- Ir(100) with adsorbed cyclo-C(CH)CCCHCH(O): rev-vdW-DF2 shortest bond from adsorbate C to surface Ir 2.02 Å, shortest bond from adsorbate O to surface Ir 2.17 Å, longest C-C bond length within the adsorbate 1.57 Å, C-O bond length within the adsorbate 1.48 Å